DFT results

| compound | system | functional | remark | electron affinity [eV] |
|---|---|---|---|---|
| GaAlO3 | free-standing 2D crystal | PBEsol+D3(BJ) | doubtful | 6.90 |